compound	symmetry	method	result
Mg6NiIn2	P-62m	r²SCAN	resistivity × MFP, worst axis 15.2 ×10⁻¹⁶ Ω m²
Au8 Ca1 Cu4	I4/mmm	r²SCAN	resistivity × MFP, worst axis 17.8 ×10⁻¹⁶ Ω m²
Ca3 Mg4	P6₃/m	r²SCAN	resistivity × MFP, worst axis 19.9 ×10⁻¹⁶ Ω m²
Bi4 Ni2 Rh1	C2/m	r²SCAN	resistivity × MFP, worst axis 26.1 ×10⁻¹⁶ Ω m²
Ca3 Ge2 In3 Pd1	P6̄2m	r²SCAN	resistivity × MFP, worst axis 34.2 ×10⁻¹⁶ Ω m²
O6 Pt2 Rh1 Zn1	Cmmm	r²SCAN	resistivity × MFP, worst axis 109 ×10⁻¹⁶ Ω m²; transport spin polarization Pt 11 %
Ca3MnGa3Ge2	P-62m	r²SCAN	resistivity × MFP, worst axis 58.3 ×10⁻¹⁶ Ω m²
Ag3 Pt1 Ti8	P4/mmm	r²SCAN	resistivity × MFP, worst axis 27.0 ×10⁻¹⁶ Ω m²